Relaxed structures from a DFT study of these cases, among others:
- a parallel bilayer of GaSe-type AlS on PtS2 in AbC AbbA stacking; sites lettered from the bottom, anions in capitals, strained to a common lattice
- a parallel bilayer of GaSe-type AlS on PtS2 in AbC BccB stacking; sites lettered from the bottom, anions in capitals, strained to a common lattice
- a parallel bilayer of GaSe-type AlS on PtS2 midway between AbC AbbA and AbC BccB stacking; sites lettered from the bottom, anions in capitals, strained to a common lattice
- a parallel bilayer of GaSe-type AlS on PtS2 in AbC CaaC stacking; sites lettered from the bottom, anions in capitals, strained to a common lattice
- a parallel bilayer of GaSe-type AlS on PtS2 sliding from AbC AbbA to AbC BccB stacking; sites lettered from the bottom, anions in capitals, strained to a common lattice
- a parallel bilayer of GaSe-type AlS on PtS2 with its upper layer shifted 1/6 of the cell's long diagonal from AbC CaaC stacking; sites lettered from the bottom, anions in capitals, strained to a common lattice
- a parallel bilayer of GaSe-type AlS on PtS2 with its upper layer shifted 5/12 of the cell's long diagonal from AbC CaaC stacking; sites lettered from the bottom, anions in capitals, strained to a common lattice
- a parallel bilayer of GaSe-type AlS on PtS2 with its upper layer shifted 7/12 of the cell's long diagonal from AbC CaaC stacking; sites lettered from the bottom, anions in capitals, strained to a common lattice

They can include metastable forms, forms that only their symmetry keeps from distorting, and reference structures, such as a clean host or a free molecule. Many lattices were held, and may come from another functional.

A free-standing sheet (1 Pt and 2 S atoms), relaxed in r2SCAN+rVV10:
3
Lattice="3.0674 -1.771 0 3.0674 1.771 0 0 0 17" pbc="T T F"
S 0 0 7.261
Pt 2.045 0 8.5
S 4.09 0 9.739

A free-standing sheet (2 Al, 1 Pt and 4 S atoms), relaxed in r2SCAN+rVV10:
7
Lattice="3.0674 -1.771 0 3.0674 1.771 0 0 0 25" pbc="T T F"
S 0 0 7
Pt 2.045 0 8.239
S 4.09 0 9.479
S 4.09 0 13.264
Al 0 0 14.321
Al 0 0 16.911
S 4.09 0 17.968

A free-standing sheet (2 Al, 1 Pt and 4 S atoms), relaxed in r2SCAN+rVV10 with the layers' lateral shift held:
7
Lattice="3.0674 -1.771 0 3.0674 1.771 0 0 0 25" pbc="T T F"
S 0.001 0 7.159
Pt 2.047 0 8.399
S 4.087 0 9.637
S 5.127 0 13.127
Al 1.034 0 14.183
Al 1.01 0 16.773
S 5.099 0 17.83

A free-standing sheet (2 Al, 1 Pt and 4 S atoms), relaxed in r2SCAN+rVV10:
7
Lattice="3.0674 -1.771 0 3.0674 1.771 0 0 0 25" pbc="T T F"
S 0 0 7.346
Pt 2.045 0 8.588
S 4.09 0 9.823
S 0 0 12.925
Al 2.045 0 13.98
Al 2.045 0 16.57
S 0 0 17.627

A free-standing sheet (2 Al, 1 Pt and 4 S atoms), relaxed in r2SCAN+rVV10 with the layers' lateral shift held:
7
Lattice="3.0674 -1.771 0 3.0674 1.771 0 0 0 25" pbc="T T F"
S 0 0 7.313
Pt 2.044 0 8.554
S 4.092 0 9.79
S 0.505 0 12.967
Al 2.552 0 14.022
Al 2.561 0 16.612
S 0.517 0 17.669

A free-standing sheet (2 Al, 1 Pt and 4 S atoms), relaxed in r2SCAN+rVV10 with the layers' lateral shift held:
7
Lattice="3.0674 -1.771 0 3.0674 1.771 0 0 0 25" pbc="T T F"
S 0 0 7.274
Pt 2.044 0 8.515
S 4.091 0 9.752
S 1.023 0 13.001
Al 3.069 0 14.057
Al 3.066 0 16.646
S 1.022 0 17.703

A free-standing sheet (2 Al, 1 Pt and 4 S atoms), relaxed in r2SCAN+rVV10 with the layers' lateral shift held:
7
Lattice="3.0674 -1.771 0 3.0674 1.771 0 0 0 25" pbc="T T F"
S 0.001 0 7.296
Pt 2.045 0 8.536
S 4.089 0 9.774
S 1.54 0 12.98
Al 3.584 0 14.035
Al 3.573 0 16.624
S 1.528 0 17.681

A free-standing sheet (2 Al, 1 Pt and 4 S atoms), relaxed in r2SCAN+rVV10:
7
Lattice="3.0674 -1.771 0 3.0674 1.771 0 0 0 25" pbc="T T F"
S 0 0 7.303
Pt 2.045 0 8.544
S 4.09 0 9.782
S 2.045 0 12.957
Al 4.09 0 14.012
Al 4.09 0 16.603
S 2.045 0 17.66

A free-standing sheet (2 Al, 1 Pt and 4 S atoms), relaxed in r2SCAN+rVV10 with the layers' lateral shift held:
7
Lattice="3.0674 -1.771 0 3.0674 1.771 0 0 0 25" pbc="T T F"
S 6.133 0 7.158
Pt 2.044 0 8.398
S 4.092 0 9.637
S 3.052 0 13.128
Al 5.1 0 14.184
Al 5.126 0 16.774
S 3.082 0 17.83

A free-standing sheet (1 Pt and 2 S atoms), relaxed in rev-vdW-DF2:
3
Lattice="3.0799 -1.7782 0 3.0799 1.7782 0 0 0 17" pbc="T T F"
S 0 0 7.257
Pt 2.053 0 8.5
S 4.107 0 9.743

A free-standing sheet (2 Al and 2 S atoms), relaxed in rev-vdW-DF2:
4
Lattice="3.0799 -1.7782 0 3.0799 1.7782 0 0 0 19" pbc="T T F"
S 0 0 7.132
Al 2.053 0 8.205
Al 2.053 0 10.795
S 0 0 11.868

A free-standing sheet (2 Al, 1 Pt and 4 S atoms), relaxed in rev-vdW-DF2:
7
Lattice="3.0799 -1.7782 0 3.0799 1.7782 0 0 0 25" pbc="T T F"
S 0 0 7.041
Pt 2.053 0 8.285
S 4.107 0 9.529
S 4.107 0 13.204
Al 0 0 14.279
Al 0 0 16.869
S 4.107 0 17.943

A free-standing sheet (2 Al, 1 Pt and 4 S atoms), relaxed in rev-vdW-DF2 with the layers' lateral shift held:
7
Lattice="3.0799 -1.7782 0 3.0799 1.7782 0 0 0 25" pbc="T T F"
S 0.001 0 7.181
Pt 2.055 0 8.426
S 4.104 0 9.669
S 5.15 0 13.08
Al 1.039 0 14.154
Al 1.012 0 16.745
S 5.118 0 17.819

A free-standing sheet (2 Al, 1 Pt and 4 S atoms), relaxed in rev-vdW-DF2:
7
Lattice="3.0799 -1.7782 0 3.0799 1.7782 0 0 0 25" pbc="T T F"
S 0 0 7.393
Pt 2.053 0 8.641
S 4.107 0 9.879
S 0 0 12.859
Al 2.053 0 13.932
Al 2.053 0 16.523
S 0 0 17.597

A free-standing sheet (2 Al, 1 Pt and 4 S atoms), relaxed in rev-vdW-DF2 with the layers' lateral shift held:
7
Lattice="3.0799 -1.7782 0 3.0799 1.7782 0 0 0 25" pbc="T T F"
S -0.001 0 7.349
Pt 2.052 0 8.596
S 4.109 0 9.835
S 0.504 0 12.908
Al 2.56 0 13.982
Al 2.574 0 16.573
S 0.521 0 17.647

A free-standing sheet (2 Al, 1 Pt and 4 S atoms), relaxed in rev-vdW-DF2 with the layers' lateral shift held:
7
Lattice="3.0799 -1.7782 0 3.0799 1.7782 0 0 0 25" pbc="T T F"
S 0 0 7.302
Pt 2.052 0 8.548
S 4.108 0 9.789
S 1.026 0 12.949
Al 3.08 0 14.023
Al 3.08 0 16.614
S 1.027 0 17.687

A free-standing sheet (2 Al, 1 Pt and 4 S atoms), relaxed in rev-vdW-DF2 with the layers' lateral shift held:
7
Lattice="3.0799 -1.7782 0 3.0799 1.7782 0 0 0 25" pbc="T T F"
S 0.001 0 7.312
Pt 2.053 0 8.557
S 4.106 0 9.799
S 1.546 0 12.937
Al 3.599 0 14.01
Al 3.587 0 16.601
S 1.534 0 17.675

A free-standing sheet (2 Al, 1 Pt and 4 S atoms), relaxed in rev-vdW-DF2:
7
Lattice="3.0799 -1.7782 0 3.0799 1.7782 0 0 0 25" pbc="T T F"
S 0 0 7.329
Pt 2.053 0 8.574
S 4.107 0 9.816
S 2.053 0 12.907
Al 4.107 0 13.98
Al 4.107 0 16.571
S 2.053 0 17.645

A free-standing sheet (2 Al, 1 Pt and 4 S atoms), relaxed in rev-vdW-DF2 with the layers' lateral shift held:
7
Lattice="3.0799 -1.7782 0 3.0799 1.7782 0 0 0 25" pbc="T T F"
S 6.159 0 7.177
Pt 2.052 0 8.422
S 4.109 0 9.665
S 3.063 0 13.083
Al 5.12 0 14.157
Al 5.148 0 16.748
S 3.095 0 17.822

A free-standing sheet (1 Pt and 2 S atoms), relaxed in optB86b-vdW:
3
Lattice="3.0767 -1.7763 0 3.0767 1.7763 0 0 0 17" pbc="T T F"
S 0 0 7.255
Pt 2.051 0 8.5
S 4.102 0 9.745

A free-standing sheet (2 Al, 1 Pt and 4 S atoms), relaxed in optB86b-vdW:
7
Lattice="3.0767 -1.7763 0 3.0767 1.7763 0 0 0 25" pbc="T T F"
S 0 0 7.041
Pt 2.051 0 8.286
S 4.102 0 9.532
S 4.102 0 13.2
Al 0 0 14.277
Al 0 0 16.867
S 4.102 0 17.944

A free-standing sheet (2 Al, 1 Pt and 4 S atoms), relaxed in optB86b-vdW with the layers' lateral shift held:
7
Lattice="3.0767 -1.7763 0 3.0767 1.7763 0 0 0 25" pbc="T T F"
S 0.001 0 7.176
Pt 2.053 0 8.422
S 4.099 0 9.666
S 5.145 0 13.08
Al 1.039 0 14.157
Al 1.011 0 16.747
S 5.112 0 17.824

A free-standing sheet (2 Al, 1 Pt and 4 S atoms), relaxed in optB86b-vdW:
7
Lattice="3.0767 -1.7763 0 3.0767 1.7763 0 0 0 25" pbc="T T F"
S 0 0 7.379
Pt 2.051 0 8.627
S 4.102 0 9.867
S 0 0 12.866
Al 2.051 0 13.941
Al 2.051 0 16.532
S 0 0 17.609

A free-standing sheet (2 Al, 1 Pt and 4 S atoms), relaxed in optB86b-vdW with the layers' lateral shift held:
7
Lattice="3.0767 -1.7763 0 3.0767 1.7763 0 0 0 25" pbc="T T F"
S -0.001 0 7.337
Pt 2.05 0 8.585
S 4.104 0 9.827
S 0.504 0 12.913
Al 2.558 0 13.989
Al 2.571 0 16.58
S 0.52 0 17.657

A free-standing sheet (2 Al, 1 Pt and 4 S atoms), relaxed in optB86b-vdW with the layers' lateral shift held:
7
Lattice="3.0767 -1.7763 0 3.0767 1.7763 0 0 0 25" pbc="T T F"
S 0 0 7.293
Pt 2.05 0 8.54
S 4.103 0 9.783
S 1.025 0 12.952
Al 3.077 0 14.028
Al 3.077 0 16.619
S 1.026 0 17.695

A free-standing sheet (2 Al, 1 Pt and 4 S atoms), relaxed in optB86b-vdW with the layers' lateral shift held:
7
Lattice="3.0767 -1.7763 0 3.0767 1.7763 0 0 0 25" pbc="T T F"
S 0.001 0 7.303
Pt 2.051 0 8.55
S 4.102 0 9.793
S 1.545 0 12.939
Al 3.595 0 14.015
Al 3.583 0 16.606
S 1.532 0 17.682

A free-standing sheet (2 Al, 1 Pt and 4 S atoms), relaxed in optB86b-vdW:
7
Lattice="3.0767 -1.7763 0 3.0767 1.7763 0 0 0 25" pbc="T T F"
S 0 0 7.321
Pt 2.051 0 8.567
S 4.102 0 9.811
S 2.051 0 12.909
Al 4.102 0 13.985
Al 4.102 0 16.576
S 2.051 0 17.653

A free-standing sheet (2 Al, 1 Pt and 4 S atoms), relaxed in optB86b-vdW with the layers' lateral shift held:
7
Lattice="3.0767 -1.7763 0 3.0767 1.7763 0 0 0 25" pbc="T T F"
S 6.152 0 7.172
Pt 2.05 0 8.418
S 4.105 0 9.662
S 3.06 0 13.083
Al 5.114 0 14.16
Al 5.143 0 16.75
S 3.092 0 17.827

A free-standing sheet (1 Pt and 2 S atoms), relaxed in LDA:
3
Lattice="3.0449 -1.758 0 3.0449 1.758 0 0 0 17" pbc="T T F"
S 0 0 7.283
Pt 2.03 0 8.5
S 4.06 0 9.717

A free-standing sheet (2 Al, 1 Pt and 4 S atoms), relaxed in LDA:
7
Lattice="3.0449 -1.758 0 3.0449 1.758 0 0 0 25" pbc="T T F"
S 0 0 7.09
Pt 2.03 0 8.307
S 4.06 0 9.525
S 4.06 0 13.18
Al 0 0 14.252
Al 0 0 16.826
S 4.06 0 17.896

A free-standing sheet (2 Al, 1 Pt and 4 S atoms), relaxed in LDA with the layers' lateral shift held:
7
Lattice="3.0449 -1.758 0 3.0449 1.758 0 0 0 25" pbc="T T F"
S 0 0 7.24
Pt 2.032 0 8.458
S 4.058 0 9.675
S 5.087 0 13.049
Al 1.024 0 14.121
Al 1.005 0 16.695
S 5.064 0 17.765

A free-standing sheet (2 Al, 1 Pt and 4 S atoms), relaxed in LDA:
7
Lattice="3.0449 -1.758 0 3.0449 1.758 0 0 0 25" pbc="T T F"
S 0 0 7.513
Pt 2.03 0 8.735
S 4.06 0 9.947
S 0 0 12.783
Al 2.03 0 13.854
Al 2.03 0 16.429
S 0 0 17.499

A free-standing sheet (2 Al, 1 Pt and 4 S atoms), relaxed in LDA with the layers' lateral shift held:
7
Lattice="3.0449 -1.758 0 3.0449 1.758 0 0 0 25" pbc="T T F"
S 0 0 7.45
Pt 2.028 0 8.671
S 4.062 0 9.885
S 0.498 0 12.846
Al 2.531 0 13.917
Al 2.545 0 16.492
S 0.515 0 17.563

A free-standing sheet (2 Al, 1 Pt and 4 S atoms), relaxed in LDA with the layers' lateral shift held:
7
Lattice="3.0449 -1.758 0 3.0449 1.758 0 0 0 25" pbc="T T F"
S 0 0 7.392
Pt 2.029 0 8.611
S 4.061 0 9.827
S 1.015 0 12.895
Al 3.046 0 13.966
Al 3.044 0 16.541
S 1.014 0 17.612

A free-standing sheet (2 Al, 1 Pt and 4 S atoms), relaxed in LDA with the layers' lateral shift held:
7
Lattice="3.0449 -1.758 0 3.0449 1.758 0 0 0 25" pbc="T T F"
S 0 0 7.4
Pt 2.03 0 8.619
S 4.06 0 9.836
S 1.529 0 12.884
Al 3.559 0 13.955
Al 3.546 0 16.529
S 1.516 0 17.6

A free-standing sheet (2 Al, 1 Pt and 4 S atoms), relaxed in LDA:
7
Lattice="3.0449 -1.758 0 3.0449 1.758 0 0 0 25" pbc="T T F"
S 0 0 7.426
Pt 2.03 0 8.645
S 4.06 0 9.862
S 2.03 0 12.848
Al 4.06 0 13.919
Al 4.06 0 16.494
S 2.03 0 17.565

A free-standing sheet (2 Al, 1 Pt and 4 S atoms), relaxed in LDA with the layers' lateral shift held:
7
Lattice="3.0449 -1.758 0 3.0449 1.758 0 0 0 25" pbc="T T F"
S 6.089 0 7.238
Pt 2.029 0 8.456
S 4.061 0 9.674
S 3.032 0 13.05
Al 5.064 0 14.122
Al 5.086 0 16.696
S 3.057 0 17.766

A free-standing sheet (2 Al, 1 Pt and 4 S atoms), relaxed in r2SCAN+rVV10 with the layers' lateral shift held:
7
Lattice="3.0674 -1.771 0 3.0674 1.771 0 0 0 25" pbc="T T F"
S 3.068 1.77 7.234
Pt 2.044 -0.002 8.475
S 4.09 0.003 9.713
S 1.023 0.424 13.05
Al 3.069 0.428 14.106
Al 3.066 0.459 16.697
S 1.021 0.46 17.753
